We ran HSE06 hybrid DFT on the Ta interstitial (Ta<sub>i</sub>) in 4H-carborundum [P6<sub>3</sub>mc, hexagonal] (in its lowest form at each charge) (remark: not checked against measurements) and found that its lowest principal value of the elastic dipole (positive if it expands the crystal) (charge +3, Fermi level at the valence band top) is 23.7 eV, its middle principal value of the elastic dipole (positive if it expands the crystal) (charge +3, Fermi level at the valence band top) is 26.3 eV and its highest principal value of the elastic dipole (positive if it expands the crystal) (charge +3, Fermi level at the valence band top) is 27.9 eV.
We ran HSE06 hybrid DFT on the Hf interstitial (Hf<sub>i</sub>) in monoclinic zirconium(IV) oxide (in the lowest form on its migration path) (remark: a rival form or path lies close; not checked against measurements) and found that its lowest principal value of the elastic dipole (positive if it expands the crystal) (charge +4, Fermi level at the valence band top) is 16.2 eV, its middle principal value of the elastic dipole (positive if it expands the crystal) (charge +4, Fermi level at the valence band top) is 31.7 eV and its highest principal value of the elastic dipole (positive if it expands the crystal) (charge +4, Fermi level at the valence band top) is 35.0 eV.
We ran r2SCAN meta-GGA on the C-F pair (C<sub>O</sub>–F<sub>i</sub>) in low quartz (silicon(IV) oxide) (in its lowest form at each charge) (remark: not checked against measurements) and found that its lowest principal value of the elastic dipole (positive if it expands the crystal) (charge +1, Fermi level at the valence band top) is -0.1 eV, its middle principal value of the elastic dipole (positive if it expands the crystal) (charge +1, Fermi level at the valence band top) is 3.7 eV and its highest principal value of the elastic dipole (positive if it expands the crystal) (charge +1, Fermi level at the valence band top) is 5.5 eV.
When the N-Si pair (NO–SiHf) in m-hafnium(IV) oxide (in its lowest form at each charge) is calculated with DD-r²SCAN (remark: the supercell may bias an open shell's anisotropy; not checked against measurements), the lowest principal value of the elastic dipole (positive if it expands the crystal) (charge +2, Fermi level at the valence band top) is -10.3 eV, the middle principal value of the elastic dipole (positive if it expands the crystal) (charge +2, Fermi level at the valence band top) is 1.4 eV and the highest principal value of the elastic dipole (positive if it expands the crystal) (charge +2, Fermi level at the valence band top) is 15.4 eV.
We ran HSE06 hybrid DFT on the Al-Sn pair (AlSi–SnSi) in elemental silicon (in its lowest form at each charge) (remark: the pair may not be bound) and found that its lowest principal value of the elastic dipole (positive if it expands the crystal) (charge -1, Fermi level at the valence band top) is 9.7 eV, its middle principal value of the elastic dipole (positive if it expands the crystal) (charge -1, Fermi level at the valence band top) is 10.3 eV and its highest principal value of the elastic dipole (positive if it expands the crystal) (charge -1, Fermi level at the valence band top) is 10.3 eV.
We ran DD-r²SCAN on the Sn-Zn pair (SnIn–ZnGa) in monoclinic indium gallium zinc oxide [P2/m, monoclinic] (with its cations ordered, in its lowest form at each charge) (remark: the supercell may bias an open shell's anisotropy; not checked against measurements) and found that its lowest principal value of the elastic dipole (positive if it expands the crystal) (charge +1, Fermi level at the valence band top) is 0.4 eV, its middle principal value of the elastic dipole (positive if it expands the crystal) (charge +1, Fermi level at the valence band top) is 2.3 eV and its highest principal value of the elastic dipole (positive if it expands the crystal) (charge +1, Fermi level at the valence band top) is 8.1 eV.
When interstitial W in wurtzite AlN [P63mc] (in the lowest form on its migration path) is calculated with r2SCAN meta-GGA (remark: the supercell may bias an open shell's anisotropy; not checked against measurements), the lowest principal value of the elastic dipole (positive if it expands the crystal) (charge +2, Fermi level at the valence band top) is 12.6 eV, the middle principal value of the elastic dipole (positive if it expands the crystal) (charge +2, Fermi level at the valence band top) is 22.7 eV and the highest principal value of the elastic dipole (positive if it expands the crystal) (charge +2, Fermi level at the valence band top) is 28.6 eV.
When Hf at the Al position (HfAl) in sapphire (aluminum(III) oxide) (in its lowest form at each charge) is calculated with r2SCAN meta-GGA (remark: not checked against measurements), the lowest principal value of the elastic dipole (positive if it expands the crystal) (charge -1, Fermi level at the valence band top) is 14.1 eV, the middle principal value of the elastic dipole (positive if it expands the crystal) (charge -1, Fermi level at the valence band top) is 34.0 eV and the highest principal value of the elastic dipole (positive if it expands the crystal) (charge -1, Fermi level at the valence band top) is 34.0 eV.
We ran r2SCAN meta-GGA on the vacancy-H pair (Vac<sub>O</sub>–H<sub>i</sub>) in α-beryllium monoxide (in its lowest form at each charge) (remark: not checked against measurements) and found that its lowest principal value of the elastic dipole (positive if it expands the crystal) (charge -1, Fermi level at the valence band top) is 2.1 eV, its middle principal value of the elastic dipole (positive if it expands the crystal) (charge -1, Fermi level at the valence band top) is 4.9 eV and its highest principal value of the elastic dipole (positive if it expands the crystal) (charge -1, Fermi level at the valence band top) is 7.7 eV.
When Cd at the Si position (CdSi) in zinc blende Si<sub>0.5</sub>Ge<sub>0.5</sub> (an ordered alloy, in its lowest form at each charge) is calculated with DD-r²SCAN (remark: the spin is unsure; not checked against measurements), the lowest principal value of the elastic dipole (positive if it expands the crystal) (charge 0) is 3.6 eV, the middle principal value of the elastic dipole (positive if it expands the crystal) (charge 0) is 3.6 eV and the highest principal value of the elastic dipole (positive if it expands the crystal) (charge 0) is 11.4 eV.
We ran HSE06 hybrid DFT on Cl on S's site next to interstitial H in zinc-blende ZnS [F-43m] (in its lowest form at each charge) (remark: not checked against measurements) and found that its lowest principal value of the elastic dipole (positive if it expands the crystal) (charge 0) is 0.0 eV, its middle principal value of the elastic dipole (positive if it expands the crystal) (charge 0) is 6.4 eV and its highest principal value of the elastic dipole (positive if it expands the crystal) (charge 0) is 6.4 eV.
We ran DD-r²SCAN on the H interstitial (H<sub>i</sub>) in tetragonal rutile tin(IV) oxide (in its lowest form at each charge) (remark: not checked against measurements) and found that its lowest principal value of the elastic dipole (positive if it expands the crystal) (charge +1, Fermi level at the valence band top) is -2.8 eV, its middle principal value of the elastic dipole (positive if it expands the crystal) (charge +1, Fermi level at the valence band top) is 3.0 eV and its highest principal value of the elastic dipole (positive if it expands the crystal) (charge +1, Fermi level at the valence band top) is 8.2 eV.